Calculated properties

formula  system  method  initial-state Bader charge of W (no core hole) [e]  final-state partial charge on W from Bader analysis, including the charge of the core hole [e]  range (max − min) of W 4f7/2 shifts over like atoms in the initial-state approximation [eV]
clean W(110)  surface W atom (bonded to 10 W, and to O of the adsorbate; level with the adsorbate-free surface's top heavy atom; one of 3 alike) beside adsorbed atomic O, θ = 0.88 nm⁻²  r²SCAN on r²SCAN+rVV10 geometries  0.30  -0.24  0.21